DFT results

With DFT-r2SCAN, we obtain for Cs3RbKNaAs2 (P3m1) (remark: doubtful) a hole effective mass (harmonic mean over directions) of 2.452 m_0.
Calculations on FrLi2AgS2 (C2/m) with WC yield a hole effective mass (harmonic mean over directions) of 1.872 m_0.